crystal & space group & case & method & result & experiment \\
\hline
orthorhombic TaMoPt$_2$ & Pmmm, orthorhombic & - & r2SCAN & ρ 17.71 g/cm3; mean nearest-neighbour distance 2.739 angstrom; a-axis lattice constant 2.762 angstrom; b 4.102 angstrom; lattice constant c 5.519 angstrom; mean bond length between the Pt site and its 12 nearest neighbours 2.808 angstrom & - \\
Hf2ZrSe4Te2 & P3m1 & - & rVV10 & elastic tensor component C$_{33}$ 42.66 GPa; elastic tensor component C$_{44}$ 11.14 GPa; Poisson's ratio (Hill) 0.241 & - \\
cubic zinc metasilicate & Pm$\bar{3}$m, cubic & - & rigid-ion Morse (force field) & incompressibility 218 GPa & ZnSiO3 (ilmenite): bulk modulus = 216 GPa (K' assumed 4, static compression XRD) \\
cubic antiperovskite Sr$_3$SnO & - & +1.6% uniaxial strain along [001] & r2SCAN & calculated E$_g$ 0.0 eV & - \\